Simulation summary

Calculations on substitutional Hf on the Au site in A15 Ti3Au (1 of 8 replaced) with r2SCAN meta-GGA yield a density of states within about 0.4 eV of the Fermi energy of 1.150 states/eV per atom.

With DFT (PBEsol), we obtain for neutral antisite Pd on the Al sublattice in hexagonal intermetallic Ta2PdAl3 in P6_3/mmc (36 atoms per supercell) a density of states within about 0.4 eV of the Fermi energy of 0.513 states/eV per atom.